DFT results

Compound	Space group	Functional	Bulk modulus K [GPa]
tetragonal Hf₂WTe₂	I4/mmm	r2SCAN+rVV10	65